Calculated properties

According to r2SCAN+U, Tl3Cu2PdF9 in C2 has a shortest Cu–F bond length of 1.89 angstrom, a shortest Pd–F bond length of 2.13 angstrom and a shortest Tl–F bond length of 2.81 angstrom.
According to DFT-r2SCAN, Sr2V2O4(SeO3)3 in P21/c has a c-axis hole mass m_h,c of 13 m_e and a hole effective mass along b of 28 m_e.
At the r2SCAN+U level, the strontium hafnium vanadium oxide Sr₂HfVO₆ in C2/m, No. 12 shows a modulus of the V atomic spin moment with SO coupling of 0.77 μB.
At the r2SCAN+rVV10 level, the zirconium titanium telluride Zr₄TiTe₈ in C2/m, No. 12 shows an atomic volume of 28 Å³ per atom.